1. LiMgAl3P4 in Pmn2_1: HSE06 with spin-orbit coupling calculated band gap Eg 2.6 eV
2. Al2CTe in I-42d: the study of doping limits (r²SCAN, against HSE06's band edges) p-type doping limit above the VBM 0.55 eV, upper limit of the Fermi level under n-type doping, measured down from the CBM -1.62 eV
3. CrFe2 in P-3m1, (10-10) slab: r²SCAN surface energy 3.0 J/m²
4. TlMo(PO4)3 in R-3, (11-20) slab: r²SCAN surface energy 0.8 J/m²
5. K2Li3Ba2Al3As6 in P-4m2: HSE06 calculated band gap Eg 1.2 eV
6. Nb2CSe2 in P6_3mc: r²SCAN+rVV10 bulk elastic modulus 72 GPa
7. PaFe2Ga2C in P4/mmm: r²SCAN cell volume per atom 14 Å^3/atom
8. Zr2WRe3 in R-3m, (11-23) slab: r²SCAN surface energy 3.0 J/m²
9. Zr2PdPt6Au in C2/m: PBEsol cell volume per atom 16 Å^3/atom
10. Li2Ni2Ga2Al in R-3m: RPA on RPBE's orbitals, for r²SCAN's lowest face RPA surface energy 0.93 J/m²
11. Ta5CuAu3 in I4mm: r²SCAN cell volume per atom 17 Å^3/atom
12. In8AsP7 in F-43m: r²SCAN+rVV10 bulk elastic modulus 69 GPa
13. PdSn7Si16O48 in P2: r²SCAN magnetic moment per atom 0.0 μB/atom
14. Cs3Al3Sb4 in P21/c: r²SCAN ρ_calc 4.23 g/cc, energy relative to the most stable decomposition products 23 meV atom⁻¹, cohesive energy 2.78 eV/atom
15. Al3SbI6 in P21: r²SCAN+rVV10 formation energy from the elements -0.6 eV/atom
16. Zr4SnC3 in P6_3/mmc: r²SCAN bulk elastic modulus 170 GPa
17. MgIrO4 in P2_1/c, neutral O vacancy defect: r²SCAN total magnetic moment difference (cell with one vacancy minus perfect cell) 0.93 Bohr magnetons
18. rutile-type TaO2: r²SCAN formation energy from the elements -2.8 eV/atom
19. Ni3Ga2Si in P-3m1: r²SCAN bulk elastic modulus 187 GPa
20. Sr7PtSn8O24 in P4mm, compare: mixture: RPBE against the same mixture relaxed again E_RPBE(compound) − E_RPBE(competing-phase mixture) 52 meV atom⁻¹
21. Na3O(OH) in Pnma: r²SCAN cell volume per atom 13 Å^3/atom
22. KLaCo3Ge3 in P4/nmm: r²SCAN+rVV10 shear modulus 17 GPa, Young's modulus of elasticity 40 GPa
23. CuBe2AlS4 in Pmn2_1, (110) slab: r²SCAN surface energy 0.4 J/m²
24. NaAl7Ge in P4/nmm: r²SCAN+rVV10 weighted surface energy of the Wulff shape 0.67 J/m², area fraction of the dominant facet family in the Wulff shape 54 %, particle flatness (Wulff model) 2.42, elongation of the equilibrium morphology 1, sphericity of the equilibrium crystal shape 0.81, formation energy of a 5 nm nanoparticle 0.061 eV/atom